ordered W0.5Mo0.5Te2, two-dimensional crystal, +1% biaxial strain in its plane by PET-OMAD-S (machine-learned potential) -> strain energy 2.163 meV atom⁻¹, mean in-plane 2D stress (positive = tensile) 0.947 N/m